First-principles data

- Si(111), with one H on each top Si atom, surface Si atom (bonded to 2 Si, and to 2 Cl of the adsorbate; 0.7 Å above the adsorbate-free surface's top heavy atom) beside reacted Cl2 (split into 2 × Cl (on Si)), coverage 0.87 per nm²: HSE06 ΔSCF on r²SCAN+rVV10 geometries (remark: other products may be lower) core-level Si 2p3/2 binding energy (from the vacuum level of the adsorbate-free surface, calibrated to one measured line) 106.02 eV, core-level Si 2p3/2 binding-energy shift (relative to the substrate's own line) 1.95 eV
- dried amorphous SiO₂ surface with strained, exposed Si and a free OH density of 1.4 nm⁻², surface Si atom (bonded to 4 O, and to N of the adsorbate; 1.5 Å below the adsorbate-free surface's top heavy atom) beside intact adsorbed NMe3, 0.69 nm⁻² coverage: HSE06 ΔSCF on r²SCAN+rVV10 geometries (remark: its lab check passed, but had no case like this; one small patch, and a learned potential made the glass; the surface is metastable, as it has a lower form) core-level Si 2p3/2 binding energy (from the vacuum level of the adsorbate-free surface, calibrated to one measured line) 109.21 eV, core-level Si 2p3/2 binding-energy shift (relative to the substrate's own line) 0.35 eV